Dy6MgSc2HfS14 (P2/m), compare: mixture by RPBE against the same mixture relaxed again => E_RPBE(compound) − E_RPBE(competing-phase mixture) 3 meV/atom
Dy2Ni3B6 (Cmmm), compare: mixture by RPBE against the same mixture => E_RPBE(compound) − E_RPBE(competing-phase mixture) 7 meV/atom